Simulation summary

| Crystal | Symmetry | Case | Method | Remark | Result |
|---|---|---|---|---|---|
| Au8Ag3Al2 | Cmmm | (010) surface, 22.4 Å film | r2SCAN | - | WF 4.32 eV |
| Pd₂AgSb | - | slab cut parallel to the (110) plane, about 9 Å thick (on the ordered crystal's own axes) | PBEsol | - | lattice parameter along the a axis 4.552 Å; unit-cell parameter b 6.437 Å; average nearest-neighbor distance 2.723 Å; separation of the outermost nuclei along the surface normal 7.130 Å |
| Li₅AgO₄ | C2/m | - | mBJ | - | electron band mass 1.13 m₀ |
| WTiMo₂Se₈ | Pmm2 | neutral missing Mo atom (site 2 of 2), 24-atom cell | OFR2 | - | DOS within ~0.4 eV of E_F 0.485 states/eV per atom |
| Y₅Ru₄Ni | P4/mmm | - | r2SCAN+rVV10 | - | volume 19.2 Å³/atom |
| K₂HgTe₂ | Ibam | Sb-on-Te substitution, 1 in 12 | HSE06 | - | substitutional energy 1.74 eV |
| 1T-PtSe₂ | P-3m1 | Sb-on-Pt substitution, 1 in 9 | optB88-vdW | doubtful: it includes the strain energy of another functional's geometry | substitutional energy 0.52 eV |
| Ti2CuAl3 | P63/mmc | neutral Ti-on-Al antisite, 36-atom cell, from the pure elements | MACE-MPA-0 (machine-learned potential) | - | E_form 0.86 eV |